formula  symmetry  case  theory  remark  result  experimental value
TiWO5  Amm2  -  LAK  -  DOS near EF (about ±0.2 eV) 0.051 states/eV per atom  -
In2Al2N3P  Pmm2  -  PBE+D4  -  DOS near EF (about ±0.2 eV) 0.080 states/eV per atom  -
VZr2NbSi4  Pmmm  -  revTPSS  -  DOS near EF (about ±0.2 eV) 0.514 states/eV per atom  -
CuSnO2  P4/nmm  -  PBE+D3(BJ)  -  DOS near EF (about ±0.2 eV) 0.395 states/eV per atom  -
hafnium mononitride (HfN)  Fm-3m  using the TiN cell parameters  r²SCAN  -  DOS near EF (about ±0.2 eV) 0.236 states/eV per atom; average vF 13.16 10⁵ m/s; Voigt–Reuss–Hill shear modulus 267.1 GPa; modulus of elasticity (Hill average) 698.6 GPa; c11 1366 GPa; c12 225.8 GPa  unstrained HfN (cubic, Fm-3m): shear modulus 202 GPa; unstrained HfN (rock salt, Fm-3m): Young's modulus 498 GPa (orientation average from single-crystal elastic constants)
YZn2  Fd-3m  on the lattice of HfZn2  LDA  -  DOS near EF (about ±0.2 eV) 0.495 states/eV per atom  -
nickel (Ni)  -  -  GGA-PBE  -  DOS near EF (about ±0.2 eV) 1.690 states/eV per atom; average vF 2.850 10⁵ m/s; DOS spin polarization near EF -79.81 %; Voigt–Reuss–Hill shear modulus 97.32 GPa; modulus of elasticity (Hill average) 251.2 GPa; c11 282.1 GPa  shear modulus 80 GPa, Young's modulus 207 GPa (bulk), C11 246.5 GPa (fcc)
VFeC  P3m1  -  r²SCAN  -  DOS near EF (about ±0.2 eV) 0.677 states/eV per atom; average vF 2.753 10⁵ m/s; DOS spin polarization near EF 26.31 %; maximum local spin moment 1.843 μB  -
TiNb2N3  I4/mmm  -  rev-vdW-DF2  -  DOS near EF (about ±0.2 eV) 0.490 states/eV per atom  -
vanadium(IV) telluride (VTe2)  -  2D sheet  GGA-PBE  doubtful  DOS near EF (about ±0.2 eV) 0.605 states/eV per atom; DOS spin polarization near EF 8.83 %  -
Ni4HfZrSi4  Cmmm  -  GGA-PBEsol  -  DOS near EF (about ±0.2 eV) 0.533 states/eV per atom  -
AuCu3-type ScIn3  Pm-3m  -  WC  doubtful  DOS near EF (about ±0.2 eV) 0.516 states/eV per atom; average vF 5.738 10⁵ m/s  -
Ge2InSbTe5  P3m1  -0.5% strain applied along the [11-20] axis  LDA  -  DOS near EF (about ±0.2 eV) 0.326 states/eV per atom  -
Zr2Ti2NbN5  C2/m  (001) plane strained biaxially by -1%  SCAN  -  DOS near EF (about ±0.2 eV) 0.374 states/eV per atom  -
NaPbSi  P63/mmc  -  r²SCAN  doubtful  DOS near EF (about ±0.2 eV) 0.400 states/eV per atom  -
ordered Ta0.25Nb0.75N  P-6m2  -1.5% strain applied along the [0001] axis  GGA-PBEsol  -  DOS near EF (about ±0.2 eV) 0.104 states/eV per atom; strain-induced change in total energy 6.051 meV atom⁻¹; uniaxial stress σ (positive in tension) -11.96 GPa  -
YSi2  P6/mmm  -  GGA-PBEsol  -  DOS near EF (about ±0.2 eV) 0.579 states/eV per atom; average vF 6.994 10⁵ m/s  -
Mg2Cu5  I4/mmm  (001) plane strained biaxially by +1.5%  optB88-vdW  -  DOS near EF (about ±0.2 eV) 0.327 states/eV per atom  -
LaAu3SiAl  P2/m  -3% strain applied along the [100] axis  optB88-vdW  -  DOS near EF (about ±0.2 eV) 0.385 states/eV per atom; strain-induced change in total energy 6.511 meV atom⁻¹; uniaxial stress σ (positive in tension) -3.570 GPa  -
PtAl2  I4/mmm  -3% biaxial strain in the (001) plane, other dimensions held  r²SCAN  -  DOS near EF (about ±0.2 eV) 0.213 states/eV per atom; average vF 9.606 10⁵ m/s; strain-induced change in total energy 32.41 meV atom⁻¹; average of the two in-plane principal stresses (tension taken as positive) -12.49 GPa  -
CoNi2Si6  Immm  -  GGA-PBE  -  DOS near EF (about ±0.2 eV) 0.148 states/eV per atom  -
W2Ag  Fmmm  -0.75% uniaxial strain along [100]  SCAN  -  DOS near EF (about ±0.2 eV) 0.676 states/eV per atom; average vF 5.282 10⁵ m/s  -
TiNbGe2Si2  C2  sheared by +2.25% between the [010] and [100] axes  GGA-PBEsol  -  DOS near EF (about ±0.2 eV) 0.280 states/eV per atom; strain-induced change in total energy 2.735 meV atom⁻¹; shearing stress 2.630 GPa  -
ZrTiN2  R-3m  -  GGA-PBEsol  -  DOS near EF (about ±0.2 eV) 0.404 states/eV per atom  -